Calculated properties

Q: What does LDA (VWN) give for NiAu₂ (I4/mmm) (remark: doubtful: the average over energy may be far from the value at the Fermi level itself, and can even change the other way)?
A: The mean density of states in a window of roughly ±0.2 eV centred on E_F is 0.904 states/eV per atom and the mean magnitude of the group velocity on the Fermi surface is 3.405 10⁵ m/s.

Task: estimate the mBEEF result for CdNSe3 (R-3).
Answer: mean density of states in a window of roughly ±0.2 eV centred on E_F 0.177 states/eV per atom

Task: estimate the HSE06 hybrid DFT result for YNiAs (P-6m2).
Answer: mean density of states in a window of roughly ±0.2 eV centred on E_F 0.338 states/eV per atom and mean magnitude of the group velocity on the Fermi surface 4.942 10⁵ m/s

Task: estimate the r2SCAN meta-GGA result for A15 V3Ga (Pm-3n) (-1.5% biaxial strain in the (001) plane).
Answer: mean density of states in a window of roughly ±0.2 eV centred on E_F 1.570 states/eV per atom, ΔE vs. the undeformed cell 2.027 meV/atom and ⟨σ_∥⟩ (tension positive) -2.938 GPa

Task: estimate the DFT (PBEsol) result for Ag₂NiCu (P4/mmm).
Answer: mean density of states in a window of roughly ±0.2 eV centred on E_F 0.563 states/eV per atom, mean magnitude of the group velocity on the Fermi surface 5.196 10⁵ m/s, G_VRH 44.97 GPa, E_Hill 122.7 GPa, second-order elastic constant C11 207.7 GPa and second-order elastic constant C12 103.1 GPa

Q: What does DFT-LDA give for Co3Ag2Ru3 (P3m1) (remark: not the ground state)?
A: The mean density of states in a window of roughly ±0.2 eV centred on E_F is 1.319 states/eV per atom, the DOS spin polarization near E_F is -2.19 % and the highest spin moment of any atom is 1.410 Bohr magnetons.

Task: estimate the DFT-LDA result for Ni₂AuZn (Cmmm) (remark: doubtful: the average over energy may be far from the value at the Fermi level itself, and can even change the other way).
Answer: mean density of states in a window of roughly ±0.2 eV centred on E_F 0.589 states/eV per atom

Task: estimate the DFT-LDA result for Ge₂Sn₄SiC (Amm2).
Answer: mean density of states in a window of roughly ±0.2 eV centred on E_F 0.155 states/eV per atom

Task: estimate the AM05 result for CaIrSn (P4/nmm) (at 3 GPa).
Answer: mean density of states in a window of roughly ±0.2 eV centred on E_F 0.469 states/eV per atom

Q: What does DFT-LDA give for ScCu₄In (F-43m)?
A: The mean density of states in a window of roughly ±0.2 eV centred on E_F is 0.102 states/eV per atom.

Q: What does r²SCAN+SOC give for ordered Hf₀.₅Ti₀.₅Zn (P4mm)?
A: The mean density of states in a window of roughly ±0.2 eV centred on E_F is 0.746 states/eV per atom and the mean magnitude of the group velocity on the Fermi surface is 3.060 10⁵ m/s.

Q: What does r²SCAN+SOC give for Ni3In2Sn (P6/mmm)?
A: The mean density of states in a window of roughly ±0.2 eV centred on E_F is 0.538 states/eV per atom.

Q: What does HSE06 hybrid DFT give for Ru₂Cu (R32) (in the Ru₂Pt lattice)?
A: The mean density of states in a window of roughly ±0.2 eV centred on E_F is 0.972 states/eV per atom.

Q: What does DFT (PBEsol) give for Ti₂CrN (R-3m)?
A: The mean density of states in a window of roughly ±0.2 eV centred on E_F is 0.872 states/eV per atom, the mean magnitude of the group velocity on the Fermi surface is 2.453 10⁵ m/s, the DOS spin polarization near E_F is -11.86 %, the second-order elastic constant C11 is 366.3 GPa, the second-order elastic constant C12 is 123.2 GPa and the second-order elastic constant C13 is 102.9 GPa.

Task: estimate the DFT (PBEsol) result for Zr₃AgAl₃Si₂ (P-62m).
Answer: mean density of states in a window of roughly ±0.2 eV centred on E_F 0.663 states/eV per atom, G_VRH 53.40 GPa, E_Hill 141.2 GPa, second-order elastic constant C11 182.7 GPa, second-order elastic constant C12 113.0 GPa and second-order elastic constant C13 101.8 GPa

Q: What does TASK give for In₅P₂AsN₂ (R3m)?
A: The mean density of states in a window of roughly ±0.2 eV centred on E_F is 0.062 states/eV per atom.